Calculated properties

the gas-phase abstraction Rh(MeCp)(chd) + H → Rh(cyclo[CH2CHCHCHCHCH])(MeCp) + H2, chd: 1,3-cyclohexadiene by ωB97X-D3(BJ) => Hirshfeld atomic charge of rhodium in product 1 0.30 e, newly formed H–H bond length in the second product 0.76 Å, Mayer BO (new H-H bond, product 2) 1.00
gas-phase reaction of the rhodium amidinate complex Rh(Me-amd)(CO)₂ with atomic chlorine to form Rh(CH₃NC(CH₃)NCH₂)(CO)₂ and HCl, Me-amd: N,N'-dimethylacetamidinate by ωB97X-D3(BJ) => Hirshfeld atomic charge of rhodium in product 1 0.19 e, distance between the newly bonded Cl and H atoms in the second product 1.28 Å, Mayer bond index for the Cl-H bond formed in the second product 0.99, Hirshfeld charge on Cl in the second product -0.13 e